According to r²SCAN+rVV10, amorphous Si17.6Ti6.7Y6La4.9O64.9 (remark: a learned potential made the glass) has a density of 3.808 g cm⁻³, a modulus of elasticity of 82.0 GPa, an average cation coordination number of 5.15, a mean nearest-neighbour bond distance of 2.021 Å and an energy of formation of -3.30 eV/atom.

At the a learned potential level, amorphous SbS (atomic ratio Sb:S = 15:85) shows a density of 2.776 g cm⁻³ and an atom density of 36.73 atoms/nm³.

At the r²SCAN+rVV10 level, amorphous Ge2Te3Se2S3 (remark: a learned potential made the glass) shows a density of 4.134 g cm⁻³, a modulus of elasticity of 15.4 GPa, an average number of nearest neighbors per atom of 2.46, a mean nearest-neighbour bond distance of 2.426 Å and an energy of formation of -0.107 eV/atom.

At the r²SCAN+rVV10 level, amorphous GeSbTeSe (atomic ratio Ge:Sb:Te:Se = 6:32:12:50) (remark: a learned potential made the glass) shows a density of 5.190 g cm⁻³, a modulus of elasticity of 19.1 GPa, an average number of nearest neighbors per atom of 2.59, a mean nearest-neighbour bond distance of 2.643 Å and an energy of formation of -0.155 eV/atom.

At the r²SCAN+rVV10 level, amorphous Si20.5B15.4O64.1 (remark: a learned potential made the glass) shows a density of 2.032 g cm⁻³, a modulus of elasticity of 43.5 GPa, an average cation coordination number of 3.56, a mean nearest-neighbour bond distance of 1.527 Å and an energy of formation of -2.79 eV/atom.

According to r2SCAN, amorphous FeCoB (atomic ratio Fe:Co:B = 73:16:11) (remark: a learned potential made the glass) has a density of 7.658 g cm⁻³, an average number of nearest neighbors per atom of 12.4, a mean nearest-neighbour bond distance of 2.521 Å and an energy of formation of 0.0620 eV/atom.

According to r²SCAN+rVV10, amorphous Si55La30Ti10B5 oxide (remark: a learned potential made the glass) has a density of 3.825 g cm⁻³, a modulus of elasticity of 73.6 GPa, an average cation coordination number of 5.01, a mean nearest-neighbour bond distance of 2.028 Å and an energy of formation of -3.23 eV/atom.

According to r²SCAN+rVV10, amorphous GeAsTeSe (atomic ratio Ge:As:Te:Se = 29:21:42:8) (remark: a learned potential made the glass) has a density of 5.140 g cm⁻³, a modulus of elasticity of 22.2 GPa, an average number of nearest neighbors per atom of 2.82, a mean nearest-neighbour bond distance of 2.582 Å and an energy of formation of 0.0392 eV/atom.

At the r²SCAN+rVV10 level, amorphous InGeTeSe (atomic ratio In:Ge:Te:Se = 16:38:34:12) (remark: a learned potential made the glass) shows a density of 5.578 g cm⁻³, a modulus of elasticity of 33.7 GPa, an average number of nearest neighbors per atom of 3.28, a mean nearest-neighbour bond distance of 2.709 Å and an energy of formation of -0.0896 eV/atom.

According to r²SCAN+rVV10, amorphous Si31.6B2O66.3 (remark: a learned potential made the glass) has a density of 2.211 g cm⁻³, a modulus of elasticity of 64.1 GPa, an average cation coordination number of 3.94, a mean nearest-neighbour bond distance of 1.609 Å and an energy of formation of -2.94 eV/atom.

According to r²SCAN+rVV10, amorphous GeSbSe (atomic ratio Ge:Sb:Se = 21:25:54) (remark: a learned potential made the glass) has a density of 4.972 g cm⁻³, a modulus of elasticity of 22.5 GPa, an average number of nearest neighbors per atom of 2.75, a mean nearest-neighbour bond distance of 2.553 Å and an energy of formation of -0.149 eV/atom.

According to r2SCAN, amorphous Co87Nb13 (remark: a learned potential made the glass) has a density of 8.911 g cm⁻³, an average number of nearest neighbors per atom of 12.6, a mean nearest-neighbour bond distance of 2.567 Å and an energy of formation of 0.0887 eV/atom.

According to r²SCAN+rVV10, amorphous Si19.3Zr7.9B7.3O65.5 (remark: a learned potential made the glass) has a density of 2.838 g cm⁻³, a modulus of elasticity of 60.2 GPa, an average cation coordination number of 4.14, a mean nearest-neighbour bond distance of 1.712 Å and an energy of formation of -3.01 eV/atom.

According to r²SCAN+rVV10, amorphous Ge40Te33Se27 (remark: a learned potential made the glass) has a density of 5.015 g cm⁻³, a modulus of elasticity of 21.7 GPa, an average number of nearest neighbors per atom of 2.79, a mean nearest-neighbour bond distance of 2.552 Å and an energy of formation of -0.0455 eV/atom.

According to r²SCAN+rVV10, amorphous Si34.6O57.5N7.8 (remark: a learned potential made the glass) has a density of 2.327 g cm⁻³, a modulus of elasticity of 87.6 GPa, an average cation coordination number of 3.98, a mean nearest-neighbour bond distance of 1.637 Å and an energy of formation of -2.68 eV/atom.

At the r²SCAN+rVV10 level, amorphous Zn26.2Ga19O54.8 (remark: a learned potential made the glass) shows a density of 5.330 g cm⁻³, a modulus of elasticity of 91.9 GPa, an average cation coordination number of 4.32, a mean nearest-neighbour bond distance of 1.943 Å and an energy of formation of -1.76 eV/atom.